Relaxed structures from a DFT study of interstitial Ca at the 90° Shockley partial in Si (Fd-3m)

They can include metastable forms and reference structures, such as a clean host or a free molecule. Learned potentials proposed many of the starting structures, and made any amorphous part.

The defect in the dipole's cell (CaSi576, charge +1, net moment 1 μB), relaxed in r2SCAN:
577
Lattice="18.8602 -18.9094 0.0129 21.0645 18.9094 -0.0214 0 0 15.3992" pbc="T T T"
Si 19.66 -16.149 0.01
Si 21.845 -15.346 0.015
Si 21.746 -12.989 0.011
Si 17.303 -12.196 0.012
Si 23.93 -12.16 0.011
Si 10.553 -9.853 0.012
Si 17.264 -9.833 0.009
Si 23.899 -9.819 0.007
Si 19.488 -9.052 0.009
Si 19.511 -6.693 0.009
Si 26.12 -6.699 0
Si 8.262 -5.883 0.008
Si 15.069 -5.894 0.003
Si 21.736 -5.906 0.006
Si 28.336 -5.933 0.024
Si 28.373 -3.586 0.029
Si 15.165 -3.529 0.003
Si 21.832 -3.549 0.006
Si 3.687 -2.76 0.018
Si 17.435 -2.756 0.003
Si 24.061 -2.759 -0.004
Si 17.733 -0.408 0.011
Si 1.101 0.398 0.024
Si 20.259 2.746 0.005
Si 7.346 2.789 0
Si 13.747 2.894 0.017
Si 22.507 3.544 0.003
Si 15.956 3.605 0.007
Si 36.246 3.561 -0.006
Si 16.017 5.94 0.01
Si 22.618 5.902 0.002
Si 29.357 5.866 0.006
Si 18.228 6.71 0.003
Si 24.861 6.68 0.003
Si 24.895 9.046 0.001
Si 11.643 9.063 -0.008
Si 18.249 9.056 0.006
Si 13.848 9.826 0.028
Si 20.458 9.845 -0.002
Si 27.129 9.829 0.011
Si 20.427 12.2 -0.005
Si 27.107 12.205 0
Si 16.018 12.942 -0.005
Si 22.635 12.992 -0.005
Si 22.545 15.35 -0.009
Si 18.107 16.13 -0.007
Si 3.363 -0.4 0.079
Si 7.635 0.427 0.07
Si 13.824 12.16 0.062
Si 30.59 -2.847 0.166
Si 13.35 0.612 0.262
Si 31.114 -0.59 0.672
Si 11.138 0.616 1.254
Si 33.375 -0.6 1.669
Si 11.721 -3.424 1.805
Si 10.582 2.868 1.76
Si 16.362 -16.143 1.917
Si 18.557 -15.338 1.936
Si 18.433 -12.983 1.934
Si 25.029 -12.959 1.922
Si 13.916 -12.236 1.93
Si 20.639 -12.197 1.934
Si 13.9 -9.846 1.926
Si 20.596 -9.844 1.931
Si 27.186 -9.819 1.907
Si 16.139 -9.054 1.936
Si 29.404 -9.095 1.928
Si 9.431 -9.038 1.939
Si 22.802 -9.049 1.933
Si 29.395 -6.775 1.935
Si 16.166 -6.681 1.939
Si 22.817 -6.703 1.931
Si 9.438 -6.635 1.928
Si 18.41 -5.905 1.936
Si 25.03 -5.928 1.925
Si 11.687 -5.823 1.867
Si 25.096 -3.582 1.925
Si 4.839 -3.536 1.948
Si 18.51 -3.544 1.939
Si 33.744 -2.898 1.94
Si 20.756 -2.752 1.929
Si 14.055 -2.701 1.907
Si 27.469 -0.485 1.873
Si 21.031 -0.402 1.91
Si 23.293 0.391 1.859
Si 37.746 0.408 1.897
Si 23.614 2.737 1.917
Si 30.264 2.711 1.935
Si 4.085 2.76 1.932
Si 16.968 2.754 1.937
Si 32.763 3.445 1.877
Si 19.194 3.545 1.932
Si 25.902 3.496 1.91
Si 6.235 3.608 1.904
Si 12.715 3.73 1.921
Si 32.733 5.847 1.915
Si 19.299 5.9 1.929
Si 25.986 5.87 1.918
Si 12.737 6.038 1.931
Si 14.951 6.74 1.935
Si 21.523 6.696 1.927
Si 8.346 6.768 1.862
Si 28.268 9.032 1.936
Si 14.954 9.068 1.948
Si 21.558 9.055 1.926
Si 17.154 9.847 1.931
Si 23.782 9.844 1.924
Si 17.12 12.19 1.929
Si 23.76 12.209 1.923
Si 19.315 12.98 1.922
Si 25.982 13.007 1.925
Si 19.225 15.329 1.909
Si 21.408 16.138 1.915
Si 21.11 18.498 1.921
Si 31.588 -6.011 2.025
Si 27.311 -2.834 1.954
Si 7.062 -2.707 1.955
Si 14.53 -0.374 2.008
Si 4.489 0.413 2
Si 16.746 0.401 1.96
Si 28.245 6.635 1.955
Si 31.566 -3.683 2.095
Si 6.8 -0.341 2.107
Si 29.62 0.327 2.221
Si 11.236 -0.342 3.461
Si 34.439 0.32 3.711
Ca 31.824 1.232 3.711
Si 9.473 3.684 3.694
Si 26.087 -9.075 3.84
Si 12.78 -9.025 3.844
Si 12.794 -6.628 3.822
Si 24.05 -2.769 3.848
Si 10.661 -2.649 3.752
Si 24.249 -0.416 3.823
Si 36.697 -0.447 3.802
Si 1.117 0.405 3.848
Si 26.454 0.371 3.784
Si 13.688 2.782 3.827
Si 34.127 2.779 3.8
Si 22.52 3.54 3.843
Si 36.328 3.578 3.831
Si 22.629 5.902 3.846
Si 9.453 6.008 3.764
Si 31.61 6.65 3.849
Si 24.874 6.684 3.841
Si 24.912 9.059 3.844
Si 20.418 12.19 3.849
Si 27.15 12.252 3.845
Si 22.625 12.982 3.846
Si 22.527 15.338 3.842
Si 18.132 16.111 3.844
Si 19.663 -16.147 3.868
Si 21.846 -15.341 3.87
Si 15.087 -12.975 3.855
Si 21.74 -12.992 3.861
Si 17.312 -12.198 3.859
Si 23.932 -12.196 3.857
Si 10.552 -9.858 3.86
Si 23.888 -9.854 3.855
Si 17.268 -9.837 3.857
Si 19.492 -9.057 3.857
Si 19.514 -6.7 3.856
Si 26.079 -6.749 3.851
Si 28.295 -6.052 3.857
Si 15.053 -5.868 3.862
Si 21.735 -5.909 3.855
Si 8.325 -5.804 3.862
Si 28.302 -3.746 3.868
Si 21.828 -3.557 3.851
Si 34.825 -3.61 3.884
Si 15.125 -3.493 3.869
Si 8.314 -3.389 3.853
Si 3.662 -2.768 3.864
Si 17.415 -2.744 3.865
Si 3.347 -0.408 3.87
Si 17.719 -0.396 3.921
Si 13.432 0.425 3.9
Si 19.987 0.395 3.872
Si 20.271 2.745 3.853
Si 26.967 2.689 3.87
Si 7.301 2.892 3.856
Si 15.904 3.554 3.857
Si 29.365 5.835 3.908
Si 15.994 5.906 3.859
Si 18.21 6.688 3.852
Si 11.645 6.774 3.852
Si 18.239 9.038 3.851
Si 11.638 9.094 3.86
Si 13.856 9.818 3.88
Si 20.447 9.835 3.852
Si 27.15 9.861 3.852
Si 13.84 12.143 3.913
Si 16.021 12.954 3.865
Si 30.438 -2.88 4.024
Si 29.296 3.433 3.978
Si 7.71 0.602 4.123
Si 29.782 -0.66 4.543
Si 9.912 0.607 5.124
Si 27.609 -0.624 5.543
Si 10.449 2.851 5.627
Si 11.711 -3.434 5.737
Si 33.423 -0.443 5.737
Si 37.742 0.403 5.739
Si 8.36 6.747 5.714
Si 16.336 -16.15 5.806
Si 18.539 -15.348 5.797
Si 18.424 -12.991 5.791
Si 25.027 -12.945 5.796
Si 13.947 -12.205 5.784
Si 20.633 -12.205 5.789
Si 20.588 -9.851 5.786
Si 13.915 -9.828 5.768
Si 27.193 -9.83 5.761
Si 22.795 -9.062 5.78
Si 29.399 -9.067 5.796
Si 9.431 -9.044 5.786
Si 16.151 -9.048 5.78
Si 16.176 -6.682 5.777
Si 22.805 -6.718 5.782
Si 29.39 -6.745 5.805
Si 9.437 -6.644 5.784
Si 25.015 -5.952 5.777
Si 31.595 -6 5.845
Si 18.418 -5.908 5.78
Si 11.682 -5.83 5.761
Si 4.824 -3.553 5.78
Si 18.521 -3.551 5.779
Si 25.061 -3.619 5.779
Si 27.271 -2.915 5.777
Si 20.767 -2.756 5.779
Si 33.703 -2.806 5.785
Si 7.032 -2.71 5.77
Si 14.017 -2.695 5.817
Si 21.048 -0.408 5.792
Si 4.327 0.407 5.823
Si 16.586 0.407 5.844
Si 23.28 0.401 5.775
Si 16.956 2.749 5.784
Si 23.593 2.747 5.777
Si 4.089 2.771 5.783
Si 19.19 3.539 5.775
Si 25.863 3.529 5.774
Si 32.883 3.508 5.785
Si 6.244 3.63 5.8
Si 12.662 3.584 5.753
Si 12.705 5.929 5.762
Si 19.297 5.897 5.776
Si 25.974 5.893 5.774
Si 32.786 5.888 5.764
Si 14.917 6.696 5.784
Si 21.524 6.687 5.772
Si 28.227 6.667 5.804
Si 14.937 9.036 5.8
Si 21.557 9.047 5.773
Si 28.261 9.052 5.782
Si 17.145 9.815 5.777
Si 23.782 9.832 5.771
Si 17.123 12.157 5.776
Si 23.755 12.197 5.768
Si 19.312 12.977 5.776
Si 25.975 12.992 5.769
Si 19.231 15.332 5.779
Si 21.416 16.141 5.771
Si 21.137 18.506 5.755
Si 31.567 -3.673 5.9
Si 6.534 -0.376 5.883
Si 14.265 -0.334 5.945
Si 30.614 2.695 5.945
Si 31.15 0.306 6.266
Si 9.818 -0.374 7.308
Si 10.411 -2.682 7.595
Si 24.426 -0.418 7.643
Si 26.741 0.337 7.561
Si 34.518 0.375 7.622
Si 9.47 3.675 7.587
Si 9.445 5.998 7.641
Si 19.659 -16.149 7.724
Si 21.844 -15.346 7.721
Si 15.079 -12.99 7.715
Si 21.746 -12.99 7.714
Si 17.301 -12.198 7.716
Si 23.929 -12.161 7.712
Si 10.554 -9.861 7.71
Si 17.263 -9.835 7.711
Si 23.898 -9.82 7.708
Si 19.488 -9.052 7.711
Si 12.787 -9.05 7.695
Si 26.105 -9.041 7.686
Si 12.815 -6.665 7.672
Si 19.512 -6.693 7.71
Si 26.118 -6.702 7.702
Si 8.262 -5.884 7.707
Si 15.068 -5.896 7.704
Si 21.738 -5.905 7.708
Si 28.331 -5.939 7.726
Si 28.366 -3.594 7.738
Si 34.809 -3.637 7.691
Si 8.189 -3.51 7.697
Si 15.165 -3.53 7.703
Si 21.836 -3.548 7.709
Si 3.687 -2.759 7.721
Si 17.435 -2.756 7.704
Si 24.068 -2.759 7.703
Si 17.733 -0.408 7.712
Si 36.729 -0.418 7.669
Si 1.103 0.398 7.741
Si 19.968 0.398 7.694
Si 20.258 2.746 7.704
Si 27.002 2.693 7.664
Si 34.03 2.707 7.72
Si 7.346 2.789 7.701
Si 13.746 2.894 7.715
Si 22.507 3.543 7.702
Si 15.955 3.605 7.705
Si 36.239 3.557 7.708
Si 29.363 5.847 7.719
Si 16.016 5.941 7.709
Si 22.618 5.901 7.701
Si 31.613 6.645 7.696
Si 11.648 6.739 7.683
Si 18.227 6.71 7.702
Si 24.862 6.678 7.702
Si 24.895 9.044 7.7
Si 11.643 9.062 7.692
Si 18.249 9.056 7.706
Si 13.847 9.826 7.725
Si 20.458 9.845 7.699
Si 27.129 9.828 7.709
Si 20.427 12.199 7.701
Si 27.106 12.204 7.698
Si 16.019 12.937 7.691
Si 22.635 12.991 7.696
Si 22.545 15.349 7.697
Si 18.107 16.127 7.692
Si 3.364 -0.4 7.785
Si 7.635 0.427 7.771
Si 29.299 3.454 7.779
Si 13.823 12.16 7.759
Si 30.585 -2.879 7.871
Si 13.349 0.612 7.961
Si 31.135 -0.657 8.439
Si 11.137 0.616 8.954
Si 33.356 -0.614 9.385
Si 11.72 -3.425 9.504
Si 10.583 2.868 9.459
Si 16.335 -16.146 9.643
Si 18.535 -15.342 9.643
Si 18.429 -12.987 9.638
Si 25.029 -12.96 9.623
Si 13.902 -12.249 9.636
Si 20.636 -12.197 9.636
Si 13.896 -9.858 9.627
Si 20.597 -9.842 9.632
Si 27.186 -9.821 9.608
Si 16.134 -9.06 9.638
Si 29.404 -9.098 9.628
Si 9.432 -9.041 9.638
Si 22.805 -9.043 9.634
Si 29.395 -6.778 9.636
Si 16.164 -6.685 9.64
Si 22.826 -6.694 9.632
Si 9.438 -6.637 9.626
Si 18.409 -5.907 9.636
Si 25.041 -5.913 9.627
Si 11.687 -5.824 9.566
Si 25.124 -3.562 9.629
Si 4.839 -3.536 9.649
Si 18.51 -3.544 9.639
Si 33.748 -2.907 9.637
Si 20.758 -2.753 9.63
Si 14.054 -2.701 9.607
Si 21.034 -0.402 9.612
Si 27.594 -0.435 9.593
Si 23.301 0.391 9.566
Si 37.713 0.402 9.62
Si 23.613 2.738 9.616
Si 4.087 2.759 9.635
Si 16.966 2.755 9.635
Si 32.733 3.394 9.627
Si 19.192 3.546 9.63
Si 25.903 3.496 9.616
Si 6.236 3.608 9.605
Si 12.716 3.73 9.62
Si 32.727 5.807 9.618
Si 19.298 5.901 9.628
Si 25.986 5.87 9.618
Si 12.737 6.037 9.631
Si 14.951 6.741 9.634
Si 21.522 6.696 9.626
Si 8.346 6.767 9.562
Si 28.268 9.033 9.633
Si 14.953 9.069 9.647
Si 21.557 9.055 9.627
Si 17.153 9.847 9.63
Si 23.782 9.844 9.623
Si 17.118 12.19 9.631
Si 23.759 12.208 9.623
Si 19.31 12.985 9.624
Si 25.982 13.007 9.624
Si 19.215 15.335 9.619
Si 21.4 16.14 9.616
Si 21.086 18.499 9.626
Si 31.59 -6.02 9.727
Si 27.34 -2.791 9.663
Si 7.062 -2.708 9.655
Si 14.528 -0.374 9.707
Si 4.491 0.413 9.704
Si 16.743 0.401 9.659
Si 30.386 2.646 9.734
Si 28.245 6.636 9.658
Si 31.572 -3.698 9.805
Si 6.801 -0.341 9.808
Si 29.784 0.348 10.045
Si 11.236 -0.342 11.16
Si 34.262 0.341 11.395
Si 9.475 3.683 11.394
Si 26.089 -9.071 11.539
Si 12.778 -9.028 11.543
Si 12.793 -6.629 11.522
Si 24.06 -2.762 11.548
Si 10.661 -2.649 11.452
Si 24.278 -0.41 11.523
Si 36.573 -0.42 11.492
Si 1.108 0.403 11.546
Si 26.493 0.372 11.479
Si 33.994 2.707 11.521
Si 13.688 2.783 11.527
Si 22.515 3.541 11.539
Si 36.218 3.537 11.532
Si 22.628 5.903 11.545
Si 9.454 6.008 11.464
Si 31.608 6.642 11.547
Si 24.873 6.686 11.54
Si 24.911 9.06 11.543
Si 27.149 9.864 11.549
Si 20.415 12.192 11.549
Si 27.149 12.254 11.543
Si 22.622 12.983 11.546
Si 22.523 15.339 11.541
Si 18.11 16.143 11.542
Si 19.657 -16.147 11.567
Si 21.842 -15.342 11.569
Si 15.071 -13.007 11.554
Si 21.74 -12.992 11.561
Si 17.294 -12.211 11.559
Si 23.931 -12.194 11.556
Si 10.551 -9.865 11.558
Si 23.89 -9.852 11.555
Si 17.264 -9.847 11.557
Si 19.488 -9.06 11.556
Si 19.515 -6.701 11.555
Si 26.086 -6.743 11.551
Si 28.301 -6.042 11.556
Si 15.052 -5.869 11.562
Si 21.738 -5.907 11.555
Si 8.325 -5.805 11.561
Si 28.32 -3.735 11.567
Si 21.836 -3.553 11.551
Si 34.82 -3.616 11.588
Si 15.123 -3.493 11.568
Si 8.315 -3.39 11.552
Si 3.659 -2.769 11.563
Si 17.413 -2.743 11.564
Si 3.341 -0.408 11.569
Si 17.715 -0.395 11.62
Si 13.432 0.425 11.599
Si 19.983 0.396 11.569
Si 20.267 2.746 11.551
Si 26.978 2.696 11.572
Si 7.303 2.892 11.556
Si 15.904 3.555 11.556
Si 29.358 5.83 11.608
Si 15.994 5.907 11.559
Si 18.209 6.689 11.552
Si 11.645 6.773 11.552
Si 18.238 9.039 11.552
Si 11.638 9.092 11.56
Si 13.856 9.815 11.581
Si 20.446 9.836 11.551
Si 13.84 12.138 11.617
Si 16.019 12.952 11.566
Si 30.454 -2.869 11.733
Si 29.311 3.431 11.669
Si 7.712 0.602 11.823
Si 29.892 -0.62 12.248
Si 9.913 0.607 12.824
Si 27.673 -0.617 13.224
Si 10.45 2.851 13.327
Si 11.711 -3.434 13.437
Si 33.411 -0.435 13.422
Si 37.707 0.396 13.407
Si 8.36 6.748 13.413
Si 21.112 18.507 13.444
Si 16.314 -16.154 13.478
Si 18.521 -15.353 13.488
Si 18.421 -12.995 13.486
Si 25.028 -12.945 13.494
Si 13.945 -12.2 13.477
Si 20.629 -12.206 13.486
Si 20.588 -9.851 13.484
Si 13.917 -9.826 13.466
Si 27.194 -9.829 13.459
Si 22.795 -9.06 13.479
Si 29.399 -9.066 13.495
Si 9.431 -9.043 13.483
Si 16.151 -9.046 13.478
Si 16.177 -6.68 13.476
Si 22.809 -6.715 13.481
Si 29.393 -6.744 13.503
Si 9.437 -6.644 13.483
Si 31.596 -6 13.549
Si 18.419 -5.907 13.478
Si 25.02 -5.946 13.475
Si 11.682 -5.83 13.46
Si 4.824 -3.554 13.478
Si 25.073 -3.611 13.478
Si 18.521 -3.55 13.477
Si 27.282 -2.899 13.469
Si 20.767 -2.754 13.476
Si 33.701 -2.796 13.489
Si 7.032 -2.711 13.468
Si 14.016 -2.694 13.516
Si 21.047 -0.406 13.486
Si 4.327 0.407 13.518
Si 16.585 0.408 13.544
Si 23.277 0.403 13.463
Si 16.955 2.75 13.483
Si 23.586 2.749 13.473
Si 4.09 2.771 13.479
Si 19.19 3.539 13.475
Si 25.853 3.531 13.465
Si 32.858 3.52 13.468
Si 6.245 3.63 13.498
Si 12.663 3.584 13.454
Si 12.705 5.929 13.462
Si 19.296 5.898 13.476
Si 25.97 5.896 13.475
Si 32.789 5.892 13.465
Si 14.918 6.695 13.485
Si 21.524 6.687 13.472
Si 28.22 6.681 13.493
Si 14.937 9.035 13.502
Si 21.557 9.047 13.472
Si 28.258 9.061 13.479
Si 17.145 9.817 13.479
Si 23.782 9.833 13.47
Si 17.121 12.159 13.478
Si 23.754 12.197 13.467
Si 19.307 12.984 13.473
Si 25.975 12.991 13.468
Si 19.22 15.342 13.468
Si 21.408 16.144 13.468
Si 31.573 -3.675 13.604
Si 6.534 -0.376 13.58
Si 14.264 -0.334 13.645
Si 30.636 2.684 13.564
Si 31.228 0.382 13.876
Si 9.819 -0.374 15.008
Si 26.723 0.332 15.218
Si 10.411 -2.682 15.295
Si 24.413 -0.418 15.331
Si 34.527 0.384 15.296
Si 9.47 3.676 15.286
Si 9.444 5.998 15.34
Si 15.082 -12.986 15.406
Si 12.788 -9.045 15.392
Si 26.107 -9.038 15.385
Si 12.815 -6.662 15.372
Si 34.807 -3.63 15.39
Si 8.189 -3.51 15.396
Si 36.733 -0.415 15.363
Si 19.967 0.398 15.391
Si 26.988 2.692 15.352
Si 34.038 2.718 15.382
Si 29.272 3.48 15.353
Si 11.648 6.74 15.383
Si 31.61 6.658 15.384
